First-principles data

ZrSi2 [Cmcm], dissolved K, rich limits set by the pure elements or spontaneous vacancies, ignoring other compounds by PBEsol on r2SCAN geometries (remark: the same calculation in r2SCAN missed its lab check) => equilibrium activation energy of diffusion by Si vacancies, from its most stable site (Zr-rich) 0.81 eV, equilibrium activation energy of diffusion by Si vacancies, from its most stable site (Si-rich) 3.52 eV
nickel disilicide [Fm-3m], Cu solute, element-rich limits at μ$_i$ = μ$_i$(pure element) or where a vacancy formation energy reaches zero, other compounds neglected by RPBE on r2SCAN geometries (remark: the same calculation in r2SCAN missed its lab check) => equilibrium activation energy of diffusion by Si vacancies, from its most stable site (Ni-rich) 1.63 eV, equilibrium activation energy of diffusion by Si vacancies, from its most stable site (Si-rich) 2.10 eV